Calculated properties

CaCo$_{7}$Al$_{16}$O$_{32}$ (P-43m) was studied in r2SCAN+U (remark: the magnetic order is undecided), where its net moment equals 0.05 μB per atom. Within r²SCAN, SrPt$_{3}$O$_{6}$ (Immm) is found to have a net moment of 0.00 μB per atom.